DFT results

Mg2SiSe4 (space group Pnma)
functional: DFT-r2SCAN
mean force-constant self-term for Mg: 67 N/m
mean force-constant self-term for Si: 248 N/m
mean force-constant self-term for Se: 125 N/m

PdSnS (space group Pca21), at 600 K
functional: DFT-r2SCAN
lattice thermal conductivity κ_L of an individual 100 nm crystallite along the a axis: 3.4 W/(m K)
lattice contribution to the thermal conductivity along b within one grain of size 100 nm: 2.7 W/(m K)
κ_L along c in a single 100 nm grain: 3.9 W/(m K)